Simulation summary

NbTi<sub>2</sub>C<sub>2</sub>Si (P6<sub>3</sub>mc) by DFT-HSE06 -> calculated energy band gap 0.00 eV
GeIn<sub>4</sub>STe<sub>6</sub> (P-3m1), at the lattice parameters of GeSc<sub>4</sub>STe<sub>6</sub> by r2SCAN+rVV10 -> calculated energy band gap 0.00 eV
CoAs<sub>2</sub> (cobalt diarsenide) (P2<sub>1</sub>/c), [010] axis strained uniaxially by -1% by LC-ωPBE -> calculated energy band gap 3.91 eV; vs expt.: unstrained CoAs2 (P21/c): band gap 0.35 eV (thermal gap, approximate)
InIr<sub>2</sub>Ti (P4/mmm) by DFT-HSE06 -> calculated energy band gap 0.00 eV
PbPdF<sub>6</sub> (R-3m) by evGW0@PBEsol -> calculated energy band gap 4.43 eV
La<sub>2</sub>Ge<sub>2</sub>Se (R-3m), [0001]–[11-20] shear strain: +1.5% by DFT-PBEsol -> calculated energy band gap 0.00 eV
Pt<sub>4</sub>CoFeTa<sub>2</sub> (Cmmm), at the lattice parameters of Ta<sub>2</sub>FeCoNi<sub>4</sub> by DFT-HSE06 (remark: doubtful: it relaxed to a cell whose proportions differ from the given one's by over 8%) -> calculated energy band gap 0.00 eV
Na3TeH (Pm-3m) by DFT-HSE06 -> calculated energy band gap 3.53 eV
Au<sub>2</sub>SrBa<sub>4</sub>S<sub>7</sub>O (Cm), +1.5% isotropic strain within the (100) plane by DFT-PBEsol -> calculated energy band gap 0.20 eV
LiCsTeCl<sub>6</sub> (P312), under 8 GPa pressure by revPBE0 -> calculated energy band gap 3.56 eV
Rh<sub>2</sub>IrTi (P4/mmm) by HSEsol -> calculated energy band gap 0.00 eV
HfMoTi2Si4 (Pm) by DFT-r2SCAN -> calculated energy band gap 0.00 eV
InAl3N4 (R3m), +3.6% biaxial strain in the (0001) plane, other dimensions held by DFT-HSE06 -> calculated energy band gap 2.42 eV
TiZr<sub>2</sub>Y<sub>3</sub>N<sub>6</sub> (C2/m) by vdW-DF3-opt1 -> calculated energy band gap 0.00 eV
YLaAg<sub>4</sub> (F-43m) by DFT-HSE06 -> calculated energy band gap 0.00 eV
GaAl2As3 (C2221) by DFT-r2SCAN -> calculated energy band gap 1.80 eV